First-principles data

| Compound | Case | Functional | KE_⊥ of the departing fragment at 103.39 fs [eV] | KE_⊥ of the departing fragment at 127.19 fs [eV] | KE_⊥ of the departing fragment at 151.1 fs [eV] | KE_⊥ of the departing fragment at 179.19 fs [eV] | KE_⊥ of the departing fragment at 206.18 fs [eV] | KE_⊥ of the departing fragment at 233.1 fs [eV] |
|---|---|---|---|---|---|---|---|---|
| fluorinated monoclinic HfO2(-111) surface with 18.3 F atoms per nm² | recoil ejection of HfF from the surface, outward-normal kick to the whole HfF group incl. shared ligands, 3 Hf-O, 3 Hf-F and 1 F-Hf bonds to the surface, Hf 2.23 Å below the highest atom, 1.31 nm² cell, 0 K, one trajectory, 22.28 eV recoil, departing fragment = kicked atoms plus ligands that stayed on them, minus any that broke away | r2SCAN molecular dynamics | 4.76 | 4.27 | 3.86 | 3.77 | 3.11 | 3.14 |